formula & symmetry & case & functional & result & experiment \\
\hline
Y$_{7}$CuIn$_{8}$Te$_{16}$ & Cm, No. 8 & - & HSEsol & density 5.90 g/cm^3; signed distance to the hull of all other phases (positive above) 75 meV per atom & - \\
spinel manganese ferrite & - & - & r²SCAN+U & density 4.93 g/cm^3; signed distance to the hull of all other phases (positive above) -39 meV per atom & density = 5 g/cm³ (spinel, X-ray density) \\
U$_{2}$ScNi$_{9}$ & R3m, No. 160 & non-spin-polarized & r2SCAN & density 10.96 g/cm^3; cohesive energy (E$_{coh}$) 4.97 eV atom⁻¹; total DOS at the Fermi energy 1.022 per eV per atom & - \\
Y$_{3}$SiN$_{2}$ & P6$_{3}$/mmc, No. 194 & - & PBEsol & density 5.24 g/cm^3; signed distance to the hull of all other phases (positive above) 132 meV per atom; total DOS at the Fermi energy 0.18 per eV per atom & - \\
Ac$_{2}$Ni$_{2}$Cl & R$\bar{3}$m, No. 166 & - & r²SCAN+rVV10 & density 7.99 g/cm^3; signed distance to the hull of all other phases (positive above) -32 meV per atom; cohesive energy (E$_{coh}$) 4.73 eV atom⁻¹; total DOS at the Fermi energy 0.79 per eV per atom & - \\
Ca$_{2}$Hf$_{3}$O$_{8}$ & C2/m, No. 12 & - & r2SCAN & density 6.75 g/cm^3; signed distance to the hull of all other phases (positive above) 62 meV per atom; cohesive energy (E$_{coh}$) 7.16 eV atom⁻¹ & - \\
Zn$_{3}$MnS$_{4}$ & P3m1, No. 156 & - & r²SCAN+rVV10 & density 3.98 g/cm^3; signed distance to the hull of all other phases (positive above) 11 meV per atom; cohesive energy (E$_{coh}$) 3.60 eV atom⁻¹ & - \\
Y4PtS2 & R-3m & - & r²SCAN+rVV10 & density 6.06 g/cm^3; signed distance to the hull of all other phases (positive above) 141 meV per atom; cohesive energy (E$_{coh}$) 5.84 eV atom⁻¹; total DOS at the Fermi energy 0.61 per eV per atom & - \\